Computed values

Calculations on TiMoSi4 in C2/m with r2SCAN meta-GGA yield a states at the Fermi level of 0.30 per eV per atom.

With r2SCAN meta-GGA, we obtain for YMgIn in P63/mmc a states at the Fermi level of 0.54 per eV per atom.

With r2SCAN meta-GGA, we obtain for YCu2Zn5 in Immm a states at the Fermi level of 0.39 per eV per atom.

With r2SCAN meta-GGA, we obtain for Ir3Zn in I4/mmm a states at the Fermi level of 0.50 per eV per atom.

With r2SCAN+rVV10, we obtain for BaCuCrTe3 in Cmcm a states at the Fermi level of 0.18 per eV per atom.

With r2SCAN meta-GGA, we obtain for Y5MgCu4 in P4/mmm a states at the Fermi level of 0.66 per eV per atom.

Calculations on Zr2PtAl3 in P6_3/mmc with r2SCAN meta-GGA yield a states at the Fermi level of 0.56 per eV per atom.

With r2SCAN meta-GGA, we obtain for Sc3Pt2Au3 in P-62m a states at the Fermi level of 0.71 per eV per atom.

With r2SCAN meta-GGA, we obtain for barium disilicide (BaSi2) in P6/mmm a states at the Fermi level of 0.62 per eV per atom.

Calculations on Zr2Mo4Ga3C3 in C2/c with r2SCAN meta-GGA yield a states at the Fermi level of 0.47 per eV per atom.

With r2SCAN meta-GGA, we obtain for Pd2PtBi in Pmma a states at the Fermi level of 0.39 per eV per atom.

With r2SCAN+rVV10, we obtain for ZnGaSnSb3 in Imm2 a states at the Fermi level of 0.003 per eV per atom.